1. a-InGaZnO$_{4}$ cooled at a rate of 270 × 10¹² K/s, Zn atom (bonded to 4 O; 2.38 Å from the defect) at interstitial H (charge -1; as a hydroxyl; nearest metals Zn at 2.4 Å, Zn at 2.5 Å, Ga at 2.5 Å, Zn at 2.9 Å and Zn at 3.1 Å): HSE06 on r²SCAN geometries (remark: such values missed their lab check; a learned potential made the glass; metals trap two of the electrons, and in HSE06 such forms are almost never as stable as charge +1) zinc-67 quadrupolar coupling C_Q -20.4 MHz